Calculations on Ga1 O8 V3 (No. 8) with r2SCAN+U yield a bulk modulus B of 149 GPa.
Calculations on O3 Sn1 Tl2 (No. 62) with r2SCAN meta-GGA yield a bulk modulus B of 45 GPa.
With r2SCAN+rVV10, we obtain for AsS2 (P21) a bulk modulus B of 18 GPa.
In the lab, KClO4 (Pnma) shows a bulk modulus of 19.3 GPa. With r2SCAN+rVV10, we obtain for KClO4 (Pnma) a bulk modulus B of 26 GPa.